DFT results

TaTiCoRu5 (space group Pm); r²SCAN+rVV10 (remark: doubtful: it includes the strain energy of another functional's geometry); mixing energy relative to TaTiCo6 and TaTiRu6 in the Pmm2 structure 38.14 meV/atom